{"formula": "Zr4GaSi(101) surface", "sg": "No. 124", "case": "slab thickness = 8.3 Å", "xc": "vdW-DF3-opt2", "E_vac − EF [eV]": 3.76}
{"formula": "CuSnZnMnSe4", "sg": "C2", "xc": "r²SCAN", "calculated band gap [eV]": 0.00}
{"formula": "Cd2SnSiP4(100) surface", "sg": "No. 82", "case": "slab thickness = 8.6 Å", "xc": "r²SCAN", "VBM depth below vacuum [eV]": 5.18}
{"formula": "orthorhombic ZnSiN2", "sg": "Pna21", "case": "In substituting for Zn, 1 in 8", "xc": "OFR2", "remark": "doubtful: it includes the strain energy of another functional's geometry", "energy of substitution [eV]": 2.84}
{"formula": "Zr4Al(110) surface", "sg": "No. 87", "case": "slab thickness = 19.8 Å", "xc": "r2SCAN+SOC", "density of electronic states g(E) within roughly 0.2 eV on either side of the Fermi level [states/eV per atom]": 1.267}
{"formula": "bismuth orthosilicate (Bi4Si3O12)", "sg": "No. 220", "case": "Zr-on-Bi substitution, 1-in-8 replacement", "xc": "r2SCAN+D3(BJ)", "net magnetic moment of the simulation cell (spin only) [μB]": 1, "largest atomic spin magnetic moment [μB]": 0.364}
{"formula": "Fe2Si3", "sg": "No. 164", "case": "neutral Si-on-Fe antisite, 30-atom supercell", "xc": "PBEsol", "density of electronic states g(E) within roughly 0.4 eV on either side of the Fermi level [states/eV per atom]": 0.427}
{"formula": "Zr3PtPd2Al3(10-10) surface", "sg": "No. 189", "case": "slab thickness = 17.9 Å", "xc": "WC", "density of electronic states g(E) within roughly 0.2 eV on either side of the Fermi level [states/eV per atom]": 0.739}
{"formula": "AgCrTiS4", "sg": "P2", "case": "In substituting for Ti (site 2 of 2), 1 in 4", "xc": "PBEsol", "net magnetic moment of the simulation cell (spin only) [μB]": 11, "largest atomic spin magnetic moment [μB]": 2.542}
{"formula": "VCoSi", "sg": "No. 166", "case": "neutral H interstitial, 24-atom supercell", "xc": "r²SCAN", "net magnetic moment of the simulation cell (spin only) [μB]": 1, "largest atomic spin magnetic moment [μB]": 0.811}
{"formula": "rhombohedral neodymium oxyfluoride(0001) surface", "case": "slab thickness = 13.0 Å", "xc": "r²SCAN", "remark": "doubtful: the cell isn't fully relaxed", "magnetic moment [μB per atom]": 1.00}
{"formula": "NiBiO4", "sg": "I41md", "case": "(100) surface, 10.0 Å film", "xc": "PBEsol", "density of electronic states g(E) within roughly 0.2 eV on either side of the Fermi level [states/eV per atom]": 0.438, "electron spin polarization in an energy window around EF [%]": -30.29, "largest atomic spin magnetic moment [μB]": 0.671}